r²SCAN run on S diffusion along the coincidence interface of Ru(0001) with Si-terminated 3C-SiC(111), 4:3 heterointerface supercell, azimuthal angle 30°, misfit strain of 1.4% and 1.4% accommodated in SiC (remark: this method missed its lab check; an idealized interface) finished: migration energy of the S–vacancy pair on Ru sites along [2-1-10] = 1.56 eV, migration energy of the S–vacancy pair on Ru sites along [01-10] = 1.56 eV, E_m of the S interstitial/interstitialcy along [2-1-10] = 0.81 eV, E_m of the S interstitial/interstitialcy along [01-10] = 0.81 eV